DFT results

| Compound | System | Theory | Remark | ΔG° at 25 °C [kJ mol⁻¹] |
|---|---|---|---|---|
| aqueous conversion of [Zr(CHO2)(OH)3(H2O)2] (distorted octahedral, singlet, ligand bound by 1 carboxyl O) to [Zr(CHO2)(OH)3(H2O)3] (pentagonal bipyramidal, singlet, ligand bound by 1 carboxyl O) | balanced by liquid water; ligand, in any protonation state: formate | PBE0-D3(BJ)/SMD//B3LYP-D4 with no outer waters | not checked against measurements | 37.1 |
| aqueous conversion of [Hf(C4H3O6)(OH)2(H2O)]⁻ (distorted octahedral, singlet, ligand bound by 1 alcohol O and 2 carboxyl O, protonated at alcohol O) to [Hf(C4H4O6)(OH)3]⁻ (octahedral, singlet, ligand bound by 1 alcohol OH and 2 carboxyl O, protonated at alcohol O and coordinated alcohol O) | balanced by liquid water; ligand, in any protonation state: L-tartrate | LC-ωPBE-D3(BJ)/SMD//B3LYP-D4 with no outer waters | not checked against measurements | 4.8 |
| aqueous conversion of [Ru(C2H7NO)(H2O)4]³⁺ (octahedral, doublet, ligand bound by 1 alcohol OH and 1 amine N, protonated at coordinated alcohol O) to [Ru(C2H7NO)(H2O)5]³⁺ (octahedral, doublet, ligand bound by 1 amine N, protonated at alcohol O) | balanced by liquid water; ligand, in any protonation state: ethanolamine | LC-ωPBE-D3(BJ)/SMD//B3LYP-D4 with no outer waters | not checked against measurements | 18.1 |
| the aqueous conversion of [Cd(CH2N5)(H2O)5]⁺ (distorted octahedral, singlet, ligand bound by 1 ring N) to [Cd(CH2N5)(H2O)5]⁺ (octahedral, singlet, ligand bound by 1 ring N) | ligand, in any protonation state: 5-aminotetrazolate | LC-ωPBE-D3(BJ)/SMD//B3LYP-D4 with no outer waters | not checked against measurements | -2.0 |
| aqueous conversion of [Fe(CH2N5)(H2O)5]⁺ (octahedral, quintet, ligand bound by 1 ring N) to [Fe(CH2N5)(H2O)4]⁺ (trigonal bipyramidal, quintet, ligand bound by 1 ring N) | balanced by liquid water; ligand, in any protonation state: 5-aminotetrazolate | r2SCAN-D4/SMD//B3LYP-D4 with no outer waters | not checked against measurements | 11.2 |
| aqueous conversion of [MoOF(OH)4]²⁻ (distorted octahedral, doublet) to [MoO2F(OH)2]²⁻ (trigonal bipyramidal, doublet) | balanced by liquid water | PBE0-D3(BJ)/SMD//B3LYP-D4 with no outer waters | not checked against measurements | -7.9 |
| aqueous conversion of [CeCl2(H2O)7]⁺ (capped square antiprismatic, doublet) to [CeCl2(H2O)5]⁺ (capped trigonal prismatic, doublet) | balanced by liquid water | r2SCAN-D4/SMD//B3LYP-D4 with no outer waters | not checked against measurements; Ce's f orbital was held fixed, which can move it by several kJ/mol | 3.2 |
| aqueous conversion of [CeF4(H2O)4] (dodecahedral, singlet) to [CeF4(H2O)3] (pentagonal bipyramidal, singlet) | balanced by liquid water | PBE0-D3(BJ)/SMD//B3LYP-D4 with no outer waters | not checked against measurements | -10.4 |